Within r2SCAN+rVV10, glassy La0.61Zr0.39O1.7 (remark: a learned potential made the glass; this method failed its lab check; its conductivities tend to be low) is found to have a 100 K thermal conductivity by the Allen-Feldman (AF) method of 0.447 W m⁻¹ K⁻¹, a 150 K thermal conductivity by the Allen-Feldman (AF) method of 0.601 W m⁻¹ K⁻¹, a 200 K thermal conductivity by the Allen-Feldman (AF) method of 0.704 W m⁻¹ K⁻¹, a 250 K thermal conductivity by the Allen-Feldman (AF) method of 0.771 W m⁻¹ K⁻¹, a 400 K thermal conductivity by the Allen-Feldman (AF) method of 0.870 W m⁻¹ K⁻¹ and a 500 K thermal conductivity by the Allen-Feldman (AF) method of 0.898 W m⁻¹ K⁻¹. amorphous Ge23Te48Se29 was studied in r2SCAN+rVV10 (remark: a learned potential made the glass; this method failed its lab check; its conductivities tend to be low), where its thermal conductivity at 300 K from Allen-Feldman theory equals 0.123 W m⁻¹ K⁻¹ and its thermal diffusivity α at 300 K equals 0.104 mm²/s.